Formula, Symmetry, System, Functional, Remark, Result
bixbyite In2O3, Ia-3, "F on O's site next to a vacancy of In, on the In site with 6 O neighbours at a mean 2.19 Å, net spin 1 μB at charge -1 and 0 μB at charge -2", HISS, "one charge is never the lowest (negative U); the host also self-traps holes; such barriers missed their lab check, and real ones can be far lower", "Marcus hole-capture barrier, q = -2 0.14 eV"
3C-silicon carbide, No. 216, "silicon self-interstitial, overall spin moment 1 μB when the defect charge is +3, 2 μB when it is +2", HISS, "the spin is unsure; depends on the cell's size; such barriers missed their lab check, and real ones can be far lower", "Marcus electron-capture barrier, q = +3 0.29 eV"
beta-gallium(III) oxide, -, "defect pair of an oxygen vacancy and a carbon dopant on an oxygen site, 3-fold Ga-coordinated O site (mean distance 1.91 Å) and 4-fold Ga-coordinated O site (mean distance 2.01 Å), total magnetic moment 1 μB for q = +1 and 0 μB for q = 0, metastable configuration for q = 0", DD-r2SCAN, "one charge is never the lowest (negative U); the host also self-traps holes; such barriers missed their lab check, and real ones can be far lower", "Marcus hole-capture barrier, q = 0 2.26 eV"